Compound; Symmetry; System; Theory; Remark; Result
amorphous 2:3:1 indium-gallium-zinc oxide; -; "Zn atom (bonded to 5 O; to 4 O without the defect; 2.44 Å from the defect) at interstitial H (charge -1; as a hydroxyl; nearest metals Zn at 2.4 Å, Ga at 2.6 Å, In at 2.7 Å, In at 2.8 Å and Ga at 3.0 Å)"; HSE06 on r2SCAN geometries; "such values missed their lab check; a learned potential made the glass; it may ionize in a larger cell; metals trap two of the electrons, and in HSE06 such forms are almost never as stable as charge +1"; quadrupole coupling C_Q of ⁶⁷Zn -27.7 MHz
amorphous 2:1:3 indium-gallium-zinc oxide; -; "In atom (neighbours O at 2.20, 2.20, 2.24, 2.28 and 2.37 Å; nearest metal Zn at 2.99 Å; 2.13 Å from the defect) with the most spin in its sphere at an O vacancy with one H 2.9 Å away (charge 0; as H on metal; the missing O was bonded to 3 In; the metals nearest to the vacant site are In at 2.1 Å, In at 2.5 Å, In at 2.6 Å, Ga at 2.7 Å and Ga at 3.1 Å)"; r2SCAN; "not checked against measurements; a learned potential made the glass; the structure isn't a minimum in HSE06; it may ionize in a larger cell; this method's Ga and In couplings were 30 to 70% too small in two measured radicals; the isotropic part lacks core polarization; this form is never the stable one in HSE06"; "isotropic ¹¹⁵In hyperfine coupling 4591 MHz; principal ¹¹⁵In hyperfine value (smallest in size) 4522 MHz; principal ¹¹⁵In hyperfine value (middle in size) 4525 MHz; principal ¹¹⁵In hyperfine value (largest in size) 4725 MHz"
a-In-Zn-O (cation ratio In:Zn = 1:5); -; "Zn atom (bonded to 4 O; 3.69 Å from the defect) at interstitial H (charge -1; as a hydroxyl; nearest metals Zn at 2.4 Å, Zn at 2.4 Å, Zn at 2.6 Å, Zn at 2.8 Å and In at 2.9 Å)"; r2SCAN; "not checked against measurements; a learned potential made the glass; it may ionize in a larger cell; metals trap two of the electrons, and in HSE06 such forms are almost never as stable as charge +1; without the cell's charged background, about 0.2 eV higher per unit of positive charge; with the core hole its sign may differ"; "initial-state Zn 1s binding-energy shift (relative to its element's mean in the defect-free film) 0.34 eV; initial-state Zn 1s binding-energy shift (relative to the same atom without the defect) -0.08 eV"
the aqueous cleavage of the Si-N bond of Si(NH2)3-NH2 (a cluster model of silicon nitride) by NH3; -; 3 further explicit waters, etchant at 1 mol/L, associative path; r2SCAN-D4/SMD//B3LYP-D4; this method missed its lab check; "Gibbs energy of the third intermediate relative to the separated reactants (adduct, 25 °C) 49.2 kJ/mol; Gibbs energy of the product complex relative to the separated reactants (25 °C) -5.2 kJ/mol"
Sr5Ti4O13 in the Ruddlesden-Popper structure with 1 substitutional Zr on the Ti sublattice per 2-formula-unit cell; -; relaxed to zero stress, space group C2, axes of the undistorted Ruddlesden-Popper cell, a ≤ b; PBEsol on r2SCAN+rVV10 geometries; this method missed its lab check; "optical permittivity along a 5.66; optical permittivity along b 5.66; optical permittivity along c 5.49"
reaction Al(CH3)(Cp)* → Al(CH3)* + (Cp)* on Al-terminated D023-ZrAl3(110); -; -; harmonic transition-state theory on r2SCAN+rVV10//rev-vdW-DF2; "the same calculation in rev-vdW-DF2 missed its lab check on barriers; no saddle, as the path falls straight to the products"; log10 of the backward rate constant in s⁻¹ (300 °C, per site at unit coverages) 9.5
O-adsorbed Pd(111) (θ = 22.9 O/nm², initially adsorbate-free surface); -; 0.79 nm² supercell; r2SCAN+rVV10; "a rebuilt layer, which a real surface needn't reach; from a provisional projection; its electronic state is in doubt; r2SCAN+rVV10's magnetism here may be an artefact"; "mean O-Pd ICOHP (added O bonded to 3 Pd) -3.27 eV; mean O-Pd bond order ICOBI (added O bonded to 3 Pd) 0.46"
oxidative attack of aqueous H2O2, together with HF, on the Si–Ge bond of the SiGe model cluster SiH(GeH3)(OH)-GeH3; -; microsolvated by 3 additional waters, 1 M etchant with its components preassociated, oxidation via a stepwise route; r2SCAN-D4/SMD//B3LYP-D4; "this method missed its lab check; ωB97M-V's barriers for Ge and SiGe are far above those from measured etch rates"; "Gibbs energy barrier at 25 °C (largest rise from the reactants or any minimum reached first) 57.8 kJ/mol; log10 of the Eyring rate per bond in s⁻¹ (25 °C, 1 mol/L of preassociated etchant) 2.7"
diamond cubic Si; Fd-3m; Pt on Si's site next to Sn on Si's site, charge +1, spin 1/2, about Cs symmetry, nucleus: Pt with 3 Si at 2.34 to 2.35 Å and 1 Sn at 2.59 Å, part of the defect, 2.35 Å from the atom with the most spin; r2SCAN on HSE06 geometries; "transition-metal guests' couplings missed their lab check; the orbital term is left out, and may be large; in a test radical the isotropic part was over 25% off the all-electron value"; axial ¹⁹⁵Pt hyperfine coupling b (A∥ = a + 2b) 245 MHz
amorphous Ga2O3 (a-Ga2O3); -; "Ga atom (neighbours O at 1.82, 1.85, 1.88 and 1.97 Å; nearest metal Ga at 2.82 Å; 2.32 Å from the defect) at an O vacancy (charge +2; the missing O was bonded to 4 Ga; nearest metals Ga at 2.1 Å, Ga at 2.1 Å, Ga at 2.3 Å, Ga at 2.4 Å and Ga at 3.1 Å)"; HSE06 on r2SCAN geometries; "such values missed their lab check; a learned potential made the glass"; "quadrupole coupling C_Q of ⁷¹Ga 41.2 MHz; field-gradient asymmetry η 0.56"
monoclinic ZrO2; P21/c; Sc on Zr's site next to a vacancy of O, charge +2, spin 1/2, on the O site with 3 Zr at a mean 2.09 Å, about C1 symmetry, nucleus: Zr with 6 O at 2.03 to 2.26 Å, 3.61 Å from the atom with the most spin; r2SCAN on HSE06 geometries; the sign means little, as η is near 1; quadrupole coupling eQVzz/h of ⁹¹Zr 45.5 MHz
reaction Ru(acac)2(CO)2* + O* → Ru(acac)2(CO)* + CO2* on Ru(10-15); -; acac: acetylacetonate; harmonic transition-state theory on optB88-vdW//rev-vdW-DF2; "the same calculation in rev-vdW-DF2 missed its lab check on barriers; a lower path, on which other bonds change too, may exist; the barrier may be far too high, as the path may not begin at the reactant's lowest pose; only an estimate, as no saddle converged"; "log10 of the forward rate constant in s⁻¹ (200 °C, per site at unit coverages) -5.0; log10 of the forward rate constant in s⁻¹ (300 °C, per site at unit coverages) -1.9; log10 of the forward rate constant in s⁻¹ (400 °C, per site at unit coverages) 0.3; log10 of the backward rate constant in s⁻¹ (300 °C, per site at unit coverages) -14.2"
the aqueous oxidation of the Ge-Ge bond of Ge(OH)3-GeH3 (a cluster model of germanium) by H2O2 with HF; -; 3 further explicit waters, etchant at 1 mol/L, its parts already together, multistep oxidation; ωB97M-V/C-PCM//B3LYP-D4; "this method missed its lab check; B3LYP-D4 and ωB97M-V disagree, so the saddle may be misplaced; ωB97M-V's barriers for Ge and SiGe are far above those from measured etch rates"; "Gibbs energy barrier at 25 °C (largest rise from the reactants or any minimum reached first) 114.1 kJ/mol; log10 of the Eyring rate per bond in s⁻¹ (25 °C, 1 mol/L of preassociated etchant) -7.2"
SiH3Cl adsorbed on Si-terminated Mo3Si(110) precovered with 17.7 F per nm²; -; 1.35 nm² cell; r2SCAN+rVV10//rev-vdW-DF2; "the same calculation in rev-vdW-DF2 missed its lab check on clean surfaces; the surface itself rearranges; it binds differently on the clean surface"; change in adsorption energy from the clean surface (positive if weaker) 1.41 eV
a Si vacancy near the interface of nitrided SiO2 on Si(110); -; 2.7 Å into the Si from interface 1, at a site bonded to 4 Si; HISS; "one site in one model; one charge is only metastable; a nearby site is lower; a lower state of another sort isn't counted; the same calculation in HSE06 missed its lab check"; transition level above valence band of Si (-1/-2) 1.48 eV
A-type lanthanum oxide; -; O_i-Si_La pair, charge 0, spin 1/2, about C1 symmetry, nucleus: La with 8 O at 2.40 to 2.80 Å, 2.79 Å from the atom with the most spin, mean of 2 alike; HSE06; this charge is never the stable one; "net spin on the atom (in its Voronoi cell) -0.007 electrons; net p spin on the atom (in its PAW sphere) -0.001 electrons; net d spin on the atom (in its PAW sphere) -0.003 electrons; net f spin on the atom (in its PAW sphere) -0.001 electrons"